* ferroelectric orthorhombic (Pca2_1) Hf$_{0.5}$Zr$_{0.5}$O$_{2}$(111) sandwiched between short-circuited Pt(111) electrodes, 6 cation planes thick, ordered alloy, fcc Pt strained to fit the film, abrupt single-domain model, polarization counted from cubic fluorite, with 1/2 O added for each outermost cation at its top interface, polarized toward the top interface: RPBE on r2SCAN+rVV10 geometries (remark: not checked against measurements; an electrode reconstructed; the film became distorted at an interface; an electrode reconstructed in the reference capacitor; includes any change in the interface's reconstruction) ΔE vs. stoichiometric interface (ref. O$_{2}$, 0 K, no correction) -1.06 eV per O added
* a shorted capacitor of polar (Pca21) Hf0.5Zr0.5O2 (111) between Ir(111) electrodes, 6 cation planes thick, ordered alloy, fcc Ir strained to fit the film, abrupt single-domain model, polarization counted from cubic fluorite, with 1/2 O added for each outermost cation at its top interface, polarized toward the top interface: RPBE on r2SCAN+rVV10 geometries (remark: not checked against measurements; includes any change in the interface's reconstruction) ΔE vs. stoichiometric interface (ref. O$_{2}$, 0 K, no correction) -1.66 eV per O added